First-principles data

Mg2ZnCl6 (C2/m, no. 12), two-dimensional structure, 2 layers; HSE06@PBE; ionization energy 9.03 eV
InSb, (110) film, about 9 Å thick, with P for the outermost Sb; r2SCAN+rVV10; ionization energy 5.06 eV
LiGaAsI (R3m, no. 160), (11-20) surface plane, 6.2 Å film; HSE06@PBE; ionization energy 5.50 eV
β-SnF2 (P2_12_12_1, no. 19), (001) surface plane, 12.4 Å film; DFT (PBEsol) (remark: doubtful: the cells may differ in a second way, such as a distortion that only some of them made, so their differences needn't come from the stated change); ionization energy 5.72 eV
Mg3ZnO4 (R-3m, no. 166), (11-20) surface plane, 4.5 Å film; DFT (PBEsol); ionization energy 4.32 eV
CuPt-ordered InAlP2 (R3m), (11-20) surface, 16.2 Å film; DFT (PBE); ionization energy 5.37 eV
LaYO3 (P-3m1), (11-20) surface, 3.8 Å film; DFT-LDA; ionization energy 4.54 eV
Ga3AlAs4 (Cm, no. 8), (010) surface plane, 10.2 Å film; DFT (PBEsol); ionization energy 5.22 eV
MgTiO3, (0001)-oriented slab, about 9 Å thick, with Ge for the outermost Ti; rev-vdW-DF2; ionization energy 7.47 eV
beta-RuP4, (010) surface plane, 13.2 Å film; rev-vdW-DF2; ionization energy 5.36 eV
NbFeSb (F-43m), (110) surface, 4.2 Å film; DFT (r2SCAN) (remark: doubtful); ionization energy 4.20 eV
YCuOTe (P3m1), (11-20) surface, 8.0 Å film; PBE+U; ionization energy 4.38 eV
Hf2SeS3, two-dimensional structure; vdW-DF-cx; ionization energy 6.15 eV
SnGeSe4 (P2/m, no. 10), two-dimensional structure, 1 layer; PBE+D3; ionization energy 5.72 eV
PbS, neutral sulfur vacancy defect in a sheet, 36-atom cell; DFT-LDA (remark: doubtful); ionization energy 3.79 eV
Al2PSb (R3m), (11-20) surface, 14.4 Å film; r2SCAN+D3(BJ); ionization energy 5.02 eV
rock-salt SnTe (Fm-3m), (110) surface, 13.6 Å film; DFT-LDA; ionization energy 4.68 eV
InAlSe2, two-dimensional structure; DFT (PBEsol) (remark: doubtful); ionization energy 6.06 eV
Hf3Se2S4, sheet; DFT (PBE); ionization energy 6.26 eV
SiO2 (P2_1, no. 4), (100) surface plane, 4.3 Å film; DFT (r2SCAN); ionization energy 8.77 eV; vs observed: SiO2 (amorphous): ionisation energy = 9.4 eV
cristobalite-type GeO2 (P4_12_12, no. 92), (001) surface plane, 18.0 Å film; WC; ionization energy 7.99 eV
TiPtSi (F-43m), (110) surface, 10.4 Å film; revTPSS; ionization energy 4.16 eV
InGaS3 (Cm, no. 8), (010) surface plane, 3.8 Å film; PBE+D3; ionization energy 6.20 eV
Ga2TeSe (R3m, no. 160), two-dimensional structure, 4 layers; PBE+D3(BJ) (remark: doubtful); ionization energy 4.17 eV
Al2PAs (R3m, no. 160), (11-20) surface plane, 5.9 Å film; PBE0@PBE; ionization energy 6.24 eV
GaAlO3 (R3c, no. 161), (11-20) surface plane, 9.9 Å film; HSE06@PBE; ionization energy 8.41 eV
Ga2NP (P3m1, no. 156), (11-20) surface plane, 7.1 Å film; vdW-DF2; ionization energy 5.58 eV
Ga5As4Sb (R3m, no. 160), (11-20) surface plane, 4.1 Å film; DFT (r2SCAN); ionization energy 5.34 eV
chalcopyrite ZnSnAs2 (I-42d, no. 122), (110) surface plane, 4.1 Å film; hybrid DFT (HSE06); ionization energy 5.53 eV
c-Si, (001) surface plane, 5.4 Å film, hydrogen-capped; HSE06@PBE; ionization energy 5.79 eV
2H-WTe2 (P63/mmc), sheet, 1 layer; rSCAN; ionization energy 4.87 eV
Al2NP (R3m, no. 160), (11-20) surface plane, 6.9 Å film; hybrid DFT (HSE06); ionization energy 5.72 eV